NiCu2 [No. 225], Co-for-Ni substitution (CoNi), 1 out of 8
functional: PBEsol
remark: doubtful
M_tot per cell: 0.957 Bohr magnetons
largest atomic spin magnetic moment: 1.256 Bohr magnetons